KNiGe [#129] was studied in r²SCAN+rVV10, where its formation energy from the elements equals -0.2 eV per atom. CrReB$_{4}$ [#51] was studied in DFT (r2SCAN), where its crystallographic density D$_{x}$ equals 9.05 g cm⁻³, its formation energy ΔE$_{cp}$ relative to the most competing phases equals 72 meV atom⁻¹, its cohesive energy equals 6.25 eV per atom and its total density of states (TDOS) at E$_{F}$ equals 0.29 per eV per atom. Within DFT (r2SCAN), YPbSnGe(151) [#63] is found to have a WF of 4.0 eV. Within r²SCAN+rVV10, a neutral manganese vacancy (VMn) in Mg$_{2}$MnN$_{2}$ [#12] (Mn-rich) is found to have an energy of formation of 3.5 eV. Within DFT-PBEsol, a neutral oxygen vacancy (VO) in CsBa$_{6}$Zr$_{7}$O$_{21}$ [#148] (O-rich) is found to have an energy of formation of 0.3 eV. Within r²SCAN+rVV10, BC$_{35}$N$_{2}$ [#8] is found to have a calculated bandgap energy of 0.0 eV. Ga$_{2}$GeTe$_{2}$ [#164] was studied in the study of doping limits (r²SCAN+rVV10, against HSE06's band edges), where its n-type Fermi-level pinning position below the conduction band edge equals -0.02 eV and its p-type pinning energy relative to the VBM equals -0.84 eV. Interstitial Ag in PbGaF7 [P3121] was studied in DFT (r2SCAN), where its binding energy for single-Ag insertion equals 1.09 eV, its V(host + one Ag atom) − V(host) equals 48.7 Å³ and its net cell magnetic moment change ΔM for one added Ag atom equals 1 μB. Cs$_{2}$Pb$_{2}$O$_{3}$ [#62] was studied in hybrid DFT (HSE06), where its formation energy from the elements equals -1.2 eV per atom. K3Zr(SO4)3F [R3] was studied in hybrid DFT (HSE06), where its net spin moment equals 0.0 Bohr magnetons per atom. KLaSe$_{2}$ [#166] was studied in r²SCAN+rVV10, where its crystallographic density D$_{x}$ equals 4.38 g cm⁻³ and its cohesive energy equals 4.74 eV per atom. Within hybrid DFT (HSE06), SbO(AsO$_{4}$) [#19] (carriers: electrons) is found to have a smallest principal electron effective mass (HSE06) of 0.39 m_0, an effective mass m* of electrons along the axis of largest mass from the HSE06 hybrid functional of 0.46 m_0, an assured electron DOS mass m$_{de}$ calculated with the HSE06 hybrid functional of 0.41 m_0, an electron Fermi-surface complexity factor calculated with the HSE06 hybrid functional of 1, an assured electron complexity factor (HSE06) of 1 and a HSE06 minimum direct CB1–CB2 splitting near the CBM of 1.81 eV.